Calculated properties

hybrid DFT (HSE06) run on TaRbCs2S2Se2 (#42) (remark: doubtful: it includes the strain energy of another functional's geometry) finished: mixing enthalpy with respect to Fmm2 Rb3TaS2Se2 and Fmm2 Cs3TaS2Se2 = 8.224 meV atom⁻¹
DFT (PBEsol) run on MgRhNiIn (F-43m), (110) surface, 4.4 Å film finished: electron work function = 3.97 eV